First-principles data

BeCd2SeTe2 (010) surface [Imm2, orthorhombic], 6.4 Å film
functional: HSE06 hybrid DFT
electron affinity χ: 3.70 eV

TiVO4 [C2221], (110) surface, 13.8 Å film
functional: WC
remark: doubtful: it includes the strain energy of another functional's geometry
surface energy per unit area: 0.82 J/m2